Calculated properties

compound; symmetry; theory; volume [Å³/atom]
monoclinic GeI2Sr4Te; P2/m; HSE06; 39.1